Formula  Symmetry  Case  Theory  Remark  Result
bare molybdenum(110)  -  MoCl5 adsorbed on a full inhibitor layer of trimethoxy(phenyl)silane (bound by SiPh(OMe)3 → SiC9H13O3* + ½ H2; 1.3 per nm²), less one molecule per cell,, 10 Pa gas pressure, 1.54 nm² cell  transition-state theory on r2SCAN+rVV10  not checked against measurements; a better pose may have been missed; the adsorbed precursor is ionized, so this holds only at about one per cell; with estimated vibrations  log10 θ_mol,eq (fractional, non-reactive) at 400 °C -3.9
NH* + O* → OH* + N* on CoSi (100), mixed Co–Si terminated surface  -  -  harmonic transition-state theory on optB88-vdW//rev-vdW-DF2  the same calculation in rev-vdW-DF2 missed its lab check on barriers  log10(k_f/s⁻¹) at 200 °C, per site at unit coverages 2.6; log10(k_f/s⁻¹) at 300 °C, per site at unit coverages 4.4; log10(k_f/s⁻¹) at 400 °C, per site at unit coverages 5.7; lg(k_rev/s⁻¹) at 300 °C, site-normalised, unit coverages 8.5
gas-phase reaction BiCl2(NCO) → BiCl2 + NCO  -  -  a collision-limit estimate on r2SCAN-D4//PBE0-D3(BJ)  not checked against measurements  log10 k_∞ (s⁻¹), upper bound, 200 °C -12.7; log10 k_∞ (s⁻¹), upper bound, 300 °C -7.3; log10 k_∞ (s⁻¹), upper bound, 400 °C -3.5
monoclinic HfO2  -  In-N pair (In_{Hf}–N_{O}), charge +4, at a 3-fold site of O, C1 symmetry, local vibrational mode: the 2nd highest of 3, mainly a stretch of O-N  HSE06 at r2SCAN's lattice  its lab check passed, but had no case like this; the structure may be metastable in r2SCAN  harmonic wavenumber 1313 cm^-1
bare tungsten(110)  -  tetrakis(dimethylamido)hafnium adsorbed on a full inhibitor layer of methanethiol (bound by MeSH → CH3S* + ½ H2; 8.1 per nm²), less one molecule per cell,, slab cell with a surface area of 1.48 nm²  optB88-vdW//r2SCAN+rVV10  not checked against measurements; the reference layer relaxed to a lower form  molecular E_ads, negative for exothermic adsorption -0.97 eV
pseudomorphic Mg on bare cubic TaN(100)  -  -  rev-vdW-DF2  the same calculation in r2SCAN+rVV10 missed its lab check on wetting; depends on the slab's thickness, as the crystal is unstable; a soft, vacancy-free slab, unlike the real crystal; the slab's layers can slide, which moves energies by 0.2 eV  energy change per atom on transferring metal from its unstrained bulk to monolayer 1 (negative when it wets) -0.23 eV; energy change per atom on transferring metal from its unstrained bulk to monolayer 2 0.01 eV; γ(1 ML/substrate) − γ(bare substrate), with μ_metal = E_bulk -0.38 J m⁻²; adsorption energy per atom of the first monolayer, free-atom reference (positive = exothermic) 1.60 eV
α-cristobalite SiO2(101) terminated by 4.9 non-geminal single silanol groups per nm²  -  reaction O-Si(nPr)Cl2* + H2O → O-Si(nPr)Cl(OH)* + HCl (co-reactant's ligand exchange; following O-H* + Si(nPr)Cl3 → O-Si(nPr)Cl2* + HCl; the grafted Si is bonded to one O of the surface), lateral cell area of 1.63 nm²  r2SCAN+rVV10  this method missed its lab check on barriers  activation energy with respect to the adsorbed reactant 0.65 eV; apparent activation energy (TS relative to the separated reactants) 0.04 eV; reverse barrier from the adsorbed products 0.85 eV; max(E_j − E_i) over all states i and later states j of the reaction path, including the desorbed state 0.65 eV
CaPdCd2  Pnma, orthorhombic  geometry optimized at the r²SCAN level, axis convention c < a < b  r2SCAN+SOC  -  Sharvin conductance per unit area through the (111) plane 0.442 ×10¹⁵ S/m²